Computed values

ScCrTaO7 (C2/c)
functional: r2SCAN+rVV10
volumetric mass density: 5.01 g cm⁻³
energy above the lowest-energy combination of other phases: 41 meV per atom
cohesion energy: 6.38 eV atom⁻¹